According to r2SCAN meta-GGA, Sr2TlInI6 (space group R3) has a unit cell dimension a of 8.646 Å and a c of 22.27 Å.